Computed values

According to HSE06, a (110) film of Ta2NbRu2Cu (about 8 Å thick, with Ir for the outermost Ru) has a calculated energy gap of 0.00 eV.

At the HSE06 level, a cadmium dopant on a bismuth site in Bi3 Ca5 [P6₃/mcm, hexagonal] (1 in every 12 substituted) shows an average DOS within approximately ±0.4 eV of the Fermi level of 0.227 states/eV per atom.

According to HSE06, an Au1 Co1 In1(112̄0) slab [P3m1, trigonal] (4.4 Å thin film) has a calculated energy gap of 0.00 eV.

At the BEEF-vdW level, a scandium monotelluride(110) slab [P4/nmm, tetragonal] (11.3 Å thin film) (remark: doubtful: it includes the strain energy of another functional's geometry) shows a γ_surf of 0.35 J/m².

According to PBEsol, the (001) surface of Sn4S5 [I4/m] (11.1 Å film) has a γ_surf of 0.25 J/m².

At the MACE-MPA-0 (machine-learned potential) level, Cr1 Fe16 Mo3 Rh4 [P4̄3m, cubic] shows a shear modulus (VRH average) of 111.8 GPa, an aggregate Young's modulus Y (VRH) of 284.0 GPa, a highest zone-center phonon frequency of the computed cell of 296.6 cm^-1, a mixing energy relative to CrFe₄Rh and MoFe₄Rh in the F4̄3m structure of 2.598 meV atom⁻¹, a polycrystalline Poisson's ratio ν (Hill average) of 0.270 and a polycrystalline P-wave velocity of 6.171 km s⁻¹.

According to r2SCAN, an Ag2 Sr1 Te2(001) slab [C2/c, monoclinic] (10.1 Å thin film) has a γ_surf of 0.21 J/m².

At the vdW-DF-cx level, a thin film exposing the (100) face of Ir1 Ni4 (parent-cubic {310} orientation, with a thickness of about 8 Å) shows a work function Φ of 4.48 eV.

At the PBEsol level, Fe5 Ni1 Pd3 Pt1 [P4mm, tetragonal] (remark: without LO-TO splitting) shows an ω_max(Γ) of 274 cm^-1.

At the r2SCAN level, Ge4 Ta3 Zr2 [P2₁/c, monoclinic] shows an average DOS within approximately ±0.4 eV of the Fermi level of 0.340 states/eV per atom.

According to PBEsol, a neutral silver vacancy in Ag1 Ca1 In1 Y1 [F4̄3m, cubic] (32-atom cell, chemical potentials of the pure elements) has an E_form of 1.18 eV.

At the MACE-MPA-0 (machine-learned potential) level, a Ca2 Mg1 O3(100) slab [Immm, orthorhombic] (9.7 Å thin film) shows a γ_surf of 1.49 J/m².